DFT results

β-silicon nitride, vacancy-C pair (V_{N}–C_{Si}), charge 0, spin 1/2, on the N site with 3 Si at a mean 1.73 Å, about Cs symmetry, nucleus: N with 1 C at 1.45 Å and 2 Si at 1.76 Å, 1.45 Å from the atom with the most spin by r2SCAN on HSE06 geometries => net spin within the atom's Voronoi cell 0.083 electrons
the aqueous cleavage of the Si-Si bond of SiH(SiH3)(OH)-SiH3 (a cluster model of silicon) by water (helped by H3PO4), 3 further explicit waters, etchant at 1 mol/L, an alternative to the lowest path found, direct path with no adduct by PBE0-D3(BJ)/SMD//B3LYP-D4 (remark: this method missed its lab check) => Gibbs energy of activation at 25 °C taken as the largest increase from the reactants or any preceding minimum 108.6 kJ/mol
wurtzite AlN co-doped with Zn (25% of cation sites) and Hf (25% of cation sites), no applied stress, one quasirandom Al₂₄Zn₁₂Hf₁₂N₄₈ supercell, lowest-energy route found for polarity inversion of 48 f.u., path unconstrained by HSE06 on r2SCAN+rVV10 geometries => calculated VBM–CBM gap (at the transition state) 2.76 eV
Si(100)-(2×1), with one H on each dimer atom, etch step (*Si)2(*SiH)SiF + HF(g) + H2O(g) → (*Si)(*SiH)SiF2 + *SiH + H2O(g) (HF breaking the Si-Si back bond, with H2O as the proton's relay; biaxially strained by +2%), 1.23 nm² cell by HSE06-D3(BJ)//r2SCAN+rVV10 (remark: its k-points omit Γ, so the gap may be too wide; the saddle covers only part of the step) => calculated energy gap E_g of the thin slab with its surface states at the transition state 1.73 eV
scission of surface-bound CNH₂ into surface-bound NH₂ and a carbon adatom on the Si termination of Mo₃Si(110) by harmonic transition-state theory on r2SCAN+rVV10//rev-vdW-DF2 (remark: the same calculation in rev-vdW-DF2 missed its lab check on barriers) => log10 of the forward rate constant in s⁻¹ at 200 °C 0.2, log10 of the forward rate constant in s⁻¹ at 300 °C 2.5, log10 of the forward rate constant in s⁻¹ at 400 °C 4.2, log10 of the backward rate constant in site⁻¹ s⁻¹ at 300 °C and unit coverages 2.1
gaseous Cu(acac)(NH3)⁻, doublet, in loosely held pieces, anion of: (acetylacetonato)(ammine)copper by ωB97X-D3(BJ) (remark: the ion is at best metastable) => Hirshfeld charge on Cu -0.28 e, spin population (Hirshfeld) of the copper atom 0.89
intermediate in the aqueous cleavage of the Si-H bond of SiH(SiH3)2-H (a cluster model of silicon) by HF2⁻ with NH4⁺, 3 further explicit waters, etchant at 1 mol/L, its parts already together, associative path; at this point: adduct by B3LYP-D4/C-PCM => Si-H bond distance (bond to the leaving group) 1.488 Å, silicon–fluorine distance in the new bond 1.949 Å, angle between the newly formed bond and the leaving-group bond 85 °
a-InGaZnO₄ (low density, 4.75 g/cc), In atom (bonded to 5 O; 3.50 Å from the defect) at an O vacancy holding one H (charge -1; as H on metal; the missing O was bonded to 1 In and 3 Zn; nearest metals Zn at 1.7 Å, In at 2.0 Å, Zn at 2.3 Å, Zn at 3.1 Å and Zn at 3.2 Å) by HSE06 on r2SCAN geometries (remark: such values missed their lab check, which had only other elements; a learned potential made the glass; it may ionize in a larger cell; metals trap two of the electrons, and in HSE06 such forms are almost never as stable as charge +1) => quadrupole coupling constant C_Q of ¹¹⁵In 261 MHz
gaseous ReCl4 by r2SCAN-D4//PBE0-D3(BJ) (remark: a ground state's spin is unsure) => energy of the doublet relative to the quartet 20.4 kJ/mol
surface-bound CH₃C on the (111) facet of iridium, simulation cell of 1.03 nm² in the surface plane by rev-vdW-DF2 (remark: a forced packing, past saturation) => mean formation energy per adsorbate at 10.7 per nm², against CH₄(g) and H₂(g) 1.55 eV, mean formation energy per adsorbate at 11.6 per nm², against CH₄(g) and H₂(g) 1.83 eV
gas-phase reaction [InMe2(OtBu)]2 → 2 InMe2(OtBu) by ωB97M-V//PBE0-D3(BJ) (remark: not checked against measurements) => dissociation enthalpy at 298 K 224.9 kJ/mol, ΔG_rxn at 298 K and 1 bar 157 kJ/mol, ΔG_rxn at 500 K and 1 bar 111 kJ/mol, ΔG_rxn at 700 K and 1 bar 66 kJ/mol
gas-phase reaction ReBr3 → ReBr2 + Br by ωB97M(2)//PBE0-D3(BJ) => ΔH_diss(298 K) of the bond 263.2 kJ/mol
tetragonal (P42/nmc) ZrO2 with Lu on 6.25% of the cation sites and compensating vacancies on 1.56% of the O sites, clamped to the polar phase's (001) plane at -2% biaxial strain, in its own lowest orientation, one quasi-random Zr30Lu2O63 cell by LDA (remark: the same calculation in r2SCAN+rVV10 missed its lab check) => mean static dielectric constant at fixed strain 32.6, static κ normal to the film at fixed strain, in-plane fourfold axis 39.0, smallest eigenvalue of the static ε_r tensor at zero strain change 22.3, intermediate principal component of the static permittivity tensor (clamped) 35.7, highest principal static relative permittivity at constant strain 39.7
O-site N in amorphous In-Ga mixed oxide ([In]:[Ga] = 2:1), oxygen position formerly bound to four indium atoms at 2.12, 2.15, 2.24 and 2.26 Å, Fermi level at the bottom of the conduction band, relative to half a molecule each of N₂ and O₂ by r2SCAN (remark: a learned potential made the glass; not checked against measurements, and a related check on crystals missed; one site in one model) => formation energy of the defect in the +1 charge state 4.57 eV, formation energy of the defect in the -1 charge state 4.14 eV
wurtzite zinc oxide (P6₃mc), F in an interstitial position (Fᵢ), net charge -1 per defect, number density 1 x 10^20/cm^3, scattering by free charge carriers excluded by r2SCAN + T-matrix and Boltzmann transport (remark: this method missed its lab check on dopants that give free carriers; the defect's scattering is probably a little low; the longest shear waves are probably too slow) => ⟨τ_ph-def⁻¹⟩ at 0.5 THz 0.038 ns⁻¹, ⟨τ_ph-def⁻¹⟩ at 1 THz 0.54 ns⁻¹
4H-silicon carbide, Sc-P pair (Sc_{Si}–P_{C}), 4H polytype, charge +1, Cs but nearly C3v symmetry, atom: the defect's P, with 3 Si and 1 Sc as neighbours by HSE06 at r2SCAN's lattice => Einstein frequency along the stiffest axis (all other atoms fixed) 461 cm-1
Mg replacing Zn near the interface of an amorphous Al₂O₃ layer on amorphous InGaZn₄O₇, 2.4 Å into the a-InGaZn₄O₇ from interface 1 by r2SCAN (remark: one site in one model; shallow levels aren't counted) => only stable charge state within the gap of amorphous InGaZn₄O₇ 0.00 e
the gas-phase dissociative ionization e⁻ + GeHMe3 → GeMe3 + H⁺ + 2 e⁻ by CCSD(T)//ωB97X-D3(BJ) (remark: not checked against measurements) => thermochemical reaction threshold ΔE(0 K) 17.27 eV
clean (110) facet of Mo, MoOCl4 adsorbed on a full inhibitor layer of ethanol (bound by EtOH → C2H5O* + ½ H2; 5.9 per nm²), less one molecule per cell,, 1.54 nm² supercell, gas pressure 10 Pa by transition-state theory on rev-vdW-DF2//r2SCAN+rVV10 (remark: not checked against measurements; the adsorbed precursor is ionized, so this holds only at about one per cell; the reference layer relaxed to a lower form; with estimated vibrations) => log10 of the equilibrium fractional coverage by the intact molecule at 400 °C, ignoring reactions 0.0
aqueous oxidation of the Ge-Ge bond of GeH2(GeH3)-GeH3 (a cluster model of germanium) by peracetic acid with HF, 3 more explicit waters, c(etchant) = 1 mol/L, etchant preassembled, oxidation in one step by ωB97M-V/C-PCM//B3LYP-D4 (remark: this method missed its lab check; the change with temperature is unreliable; B3LYP-D4 and ωB97M-V disagree, so the saddle may be misplaced; probably too high, as this functional overestimates saddles with a long O-O bond; ωB97M-V's barriers for Ge and SiGe are far above those from measured etch rates) => log₁₀(k_TST/s⁻¹) per bond (80 °C, [preassociated etchant] = 1 M) -12.8
vacant O site near the boundary between non-crystalline HfO₂ and non-crystalline In₃GaZn₂O₈, 2.0 Å into the amorphous HfO2 from interface 1, total charge +2, reaction: H in the O vacancy + H on a nearby anion → the vacancy + H2 by r2SCAN (remark: one path at one site in one model; only H's modes are counted; not checked against measurements) => ZPE correction to the forward barrier (H) -0.058 eV, ΔE_ZPE‡ (forward, D) -0.041 eV, change in reverse barrier height due to zero-point energy, H case -0.036 eV, zero-point contribution to the barrier of the back reaction with deuterium -0.026 eV, reaction ZPE change, products minus reactants, with ¹H -0.022 eV, zero-point energy correction to the reaction energy, with deuterium -0.016 eV
6-cation-layer brookite TiO₂(210) slab in vacuum, clean slab, indexed to a 9.2 × 5.4 × 5.1 Å bulk cell by r2SCAN+rVV10 (remark: not checked against measurements) => average bond length in cation layer 1 from the surface (averaged over both surfaces) 1.914 Å, average bond length in cation layer 2 from the surface (averaged over both surfaces) 1.942 Å, average bond length in cation layer 3 from the surface (averaged over both surfaces) 1.943 Å
gas-phase ion-pair formation e⁻ + ZrCl(NMe2) → Zr(NMe2)⁺ (rearranged) + Cl⁻ + e⁻ by PBE0-D3(BJ)//ωB97X-D3(BJ) (remark: not checked against measurements; a ground state's spin is unsure) => thermochemical reaction threshold ΔE(0 K) 7.39 eV
amorphous phase of In-Ga-Zn-O with 1:1:4 cation stoichiometry, O atom (bonded to 2 Ga and 2 Zn; 3.32 Å from the defect) at an O vacancy (charge 0; the missing O was bonded to 1 In, 1 Ga and 2 Zn; nearest metals Ga at 1.6 Å, Zn at 1.7 Å, In at 2.4 Å, Zn at 2.6 Å and Zn at 3.3 Å) by r2SCAN (remark: such values missed their lab check; a learned potential made the glass) => ¹⁷O QCC (C_Q) 4.28 MHz, EFG tensor asymmetry 0.19
gas-phase reaction Ge(OH)4 → Ge(OH)3 + OH by ωB97M-V//PBE0-D3(BJ) (remark: not checked against measurements) => ΔH_diss(298 K) of the bond 434.2 kJ/mol, ΔG_rxn at 298 K and 1 bar 383 kJ/mol, ΔG_rxn at 500 K and 1 bar 349 kJ/mol, ΔG_rxn at 700 K and 1 bar 316 kJ/mol
cobalt at a Σ5 (001) twist grain boundary in face-centered cubic rhodium, taking the place of rhodium atoms, 1.38 solute atoms per square nanometre by LDA + Landauer transport (remark: the same calculation in r2SCAN missed its lab check on pure metals' clean boundaries; what a magnetic solute adds depends strongly on the functional; may not be converged) => RA_↑ 0.893 fΩ m², AR_↓ 0.859 fΩ m²
gaseous CoBr(CO)2, name: bromodicarbonylcobalt by ωB97X-D3(BJ) => Hirshfeld charge on Co 0.17 e, Hirshfeld charge on Br -0.32 e, net charge on each carbonyl ligand from Hirshfeld population analysis 0.07 e, spin population (Hirshfeld) of the cobalt atom 1.95, spin population (Hirshfeld) of the bromine atom 0.09, sum of the C and O Hirshfeld spin populations in each carbonyl ligand -0.02
gas-phase reaction Ti(C5Me5)(OiPr)3 → Ti(C5Me5)(OiPr)2 + OiPr by a collision-limit estimate on r2SCAN-D4//PBE0-D3(BJ) (remark: not checked against measurements) => log10 k_∞ (s⁻¹), upper bound, 200 °C -20.6, log10 k_∞ (s⁻¹), upper bound, 300 °C -13.3, log10 k_∞ (s⁻¹), upper bound, 400 °C -8.2
fourth transition state in the aqueous cleavage of the Si-N bond of Si(NH2)2F-NHSiH3 (a cluster model of silicon nitride) by HF with HCl, 3 further explicit waters, etchant at 1 mol/L, its parts already together, associative path; at this point: 2 H transfers by ωB97M-V/SMD//B3LYP-D4 => Si-N Wiberg bond order (bond to the leaving group) 0.47, partial charge on the central Si from IAO population analysis 1.84 e, charge of the departing N atom in the intrinsic atomic orbital basis -0.94 e
Ru adatom on Ru(0001), ε_biax = +3% by RPBE (remark: not checked against measurements) => lowest hopping diffusion barrier 0.598 eV
gas-phase ligand-exchange reaction MoO₂Br₂ + Si₂H₆ → MoH(O)₂Br + SiH₃SiH₂Br by ωB97M-V//ωB97X-D3(BJ) (remark: not checked against measurements) => enthalpic barrier at 298 K from infinitely separated reactants along the singlet reaction path 108.7 kJ/mol
TiSi2 (Fddd), dissolved La, rich limits set by the pure elements or spontaneous vacancies, ignoring other compounds by RPBE on r2SCAN geometries (remark: the same calculation in r2SCAN missed its lab check; may not be converged with the cell's size; this route is in doubt) => equilibrium activation energy for diffusion by the Si vacancy mechanism, relative to its most stable site (Ti-rich limit) 1.79 eV, Si-rich equilibrium activation enthalpy of diffusion via V_Si, with its most stable site as the zero of energy 3.00 eV